{"formula": "gaseous SiH3NHNH2", "xc": "ωB97X-D3(BJ)", "dipole moment [D]": 2.33}